First-principles data

hafnon (hafnium silicate), N_i defect; r²SCAN (remark: this charge state isn't settled); N–O nearest-neighbour bond length for charge +5: 1.24 Å; N–O nearest-neighbour bond length for charge +4: 1.23 Å; N–O nearest-neighbour bond length for charge +3: 1.26 Å; N–O nearest-neighbour bond length for charge -1: 1.51 Å; N–Si nearest-neighbour bond length for charge -3: 1.81 Å
H loss from SiH2I2* to give SiHI2* and H* on the Si-terminated (110) facet of Mo3Si already carrying 7.4 Br adatoms per nm², simulation cell of 1.35 nm² in the surface plane; RPBE//rev-vdW-DF2 (remark: the layer rearranges into a higher form than its reference, and a lower one may exist; any barrier to entering the layer is left out; only an estimate, as no saddle converged); apparent activation energy relative to the gas-phase reactant: 2.34 eV
amorphous Ta2O5 with 4.7 OH per nm², surface Ta atom (bonded to 5 O, and to O of the adsorbate; 3.7 Å below the adsorbate-free surface's top heavy atom) beside intact adsorbed acetic acid, coverage 0.79 per nm²; PBEsol ΔSCF on r²SCAN+rVV10 geometries (remark: its lab check passed, but had no case like this; one small patch, and a learned potential made the glass; the surface is metastable, as it has a lower form; at best metastable, as a reacted form is lower; less sure for a transition metal in a compound); Ta 4f7/2 binding energy shift relative to the substrate peak: -0.14 eV
c-boron nitride, C_B–C_B, charge -1, spin 1/2, about C1 symmetry, nucleus: C with 2 N at 1.43 to 1.44 Å and 1 C at 1.45 Å, part of the defect and with the most spin; DD-PBE0 on HSE06 geometries (remark: this charge is never the stable one); isotropic HFCC for ¹³C: 631 MHz; dipolar ¹³C hyperfine coupling constant T (A∥ = a_iso + 2T): 53.2 MHz; ∫(ρ↑ − ρ↓) dV over the atom's Voronoi cell: 0.508 electrons